Compound; System; Theory; Remark; Result
amorphous SiO2 with a surface OH concentration of 4.1 × 10¹⁴ cm⁻²; etch step (*O)3Si(OH) + HF(g) + NH3(g) → (*O)3SiF + H2O(g) + NH3(g) (HF replacing OH, with NH3 as the proton's relay), at a site where one Si atom starts bonded to O at 1.60, O at 1.63, O at 1.64, O at 1.64 Å, 1.45 nm² cell; HSE06-D3(BJ)//r2SCAN+rVV10; "r2SCAN+rVV10 missed its lab check on barriers; a higher saddle may lie on the way; one patch of a glass that a learned potential made; one site of one small amorphous model; the surface is metastable, as it has a lower form"; "intrinsic activation energy (relative to the adsorbed reactant) 0.99 eV; E_TS − E_separated reactants -0.77 eV; E_a,reverse relative to an intermediate 0.31 eV; overall activation energy with desorption included, taken as the largest climb from any state to a later one 1.54 eV"
Cl/Si(001)-(2×1), Cl-covered everywhere but the reaction site; reaction SiH2Cl2(g) → SiH2Cl* + Cl* (dissociative adsorption) at the two atoms of one dimer (bare Si and bare Si), 2.36 nm² cell; r2SCAN+rVV10; this method missed its lab check on barriers; "activation barrier from the adsorbed state 0.14 eV; E_TS − E(separated reactants) -0.51 eV; backward reaction barrier 1.77 eV; overall energy barrier (largest rise from any state to a later one) 0.14 eV"